We ran r2SCAN on Ba5Re3O15Cl in P63cm (at 300 K) and found that its frequency below which heat is carried in 100 nm grains (50%) is 34 cm-1 and its frequency below which heat is carried in 100 nm grains (90%) is 371 cm-1. We ran r2SCAN on Zn2SiSe4 in I-42m (at 300 K) and found that its frequency below which heat is carried in 100 nm grains (50%) is 50 cm-1 and its frequency below which heat is carried in 100 nm grains (90%) is 91 cm-1. We ran r2SCAN+U on cobaltous carbonate (CoCO3) in R-3c (at 600 K) and found that its frequency below which heat is carried in 100 nm grains (50%) is 122 cm-1 and its frequency below which heat is carried in 100 nm grains (90%) is 267 cm-1. We ran r2SCAN+rVV10 on AgLaBaTe2S in Cmcm (at 300 K) and found that its frequency below which heat is carried in 100 nm grains (50%) is 42 cm-1 and its frequency below which heat is carried in 100 nm grains (90%) is 101 cm-1. When Zn2TeSe in Cm (at 300 K) is calculated with r2SCAN+rVV10, the frequency below which heat is carried in 100 nm grains (50%) is 53 cm-1 and the frequency below which heat is carried in 100 nm grains (90%) is 104 cm-1. When SnHgCu2Se2S2 in C2 (at 300 K) is calculated with r2SCAN, the frequency below which heat is carried in 100 nm grains (50%) is 31 cm-1 and the frequency below which heat is carried in 100 nm grains (90%) is 86 cm-1. When Ca3Se2S in P-3m1 (at 300 K) is calculated with r2SCAN+rVV10, the frequency below which heat is carried in 100 nm grains (50%) is 98 cm-1 and the frequency below which heat is carried in 100 nm grains (90%) is 177 cm-1. When Ru2TiSi in Fm-3m (at 600 K) is calculated with r2SCAN, the frequency below which heat is carried in 100 nm grains (50%) is 176 cm-1 and the frequency below which heat is carried in 100 nm grains (90%) is 281 cm-1. When tellurium(IV) oxide (TeO2) in C2/c (at 300 K) is calculated with r2SCAN+rVV10, the frequency below which heat is carried in 100 nm grains (50%) is 66 cm-1 and the frequency below which heat is carried in 100 nm grains (90%) is 332 cm-1. When iodine dioxide fluoride (IO2F) in P2_12_12_1 (at 300 K) is calculated with r2SCAN+rVV10, the frequency below which heat is carried in 100 nm grains (50%) is 52 cm-1 and the frequency below which heat is carried in 100 nm grains (90%) is 313 cm-1. When Al3NdPb2O8 in Pn-3m (at 300 K) is calculated with r2SCAN, the frequency below which heat is carried in 100 nm grains (50%) is 93 cm-1 and the frequency below which heat is carried in 100 nm grains (90%) is 508 cm-1. We ran r2SCAN on Na2PtC2 in P-3m1 (at 600 K) and found that its frequency below which heat is carried in 100 nm grains (50%) is 62 cm-1 and its frequency below which heat is carried in 100 nm grains (90%) is 590 cm-1. We ran r2SCAN on beta-SbO2 in C2/c (at 300 K) and found that its frequency below which heat is carried in 100 nm grains (50%) is 100 cm-1 and its frequency below which heat is carried in 100 nm grains (90%) is 270 cm-1. When In2CoGeO6 in R3 (at 600 K) is calculated with r2SCAN+U, the frequency below which heat is carried in 100 nm grains (50%) is 76 cm-1 and the frequency below which heat is carried in 100 nm grains (90%) is 199 cm-1. When BaSnF6 in R-3 (at 300 K) is calculated with r2SCAN, the frequency below which heat is carried in 100 nm grains (50%) is 65 cm-1 and the frequency below which heat is carried in 100 nm grains (90%) is 241 cm-1. We ran r2SCAN on BaInIO6 in P312 (at 600 K) and found that its frequency below which heat is carried in 100 nm grains (50%) is 58 cm-1 and its frequency below which heat is carried in 100 nm grains (90%) is 221 cm-1.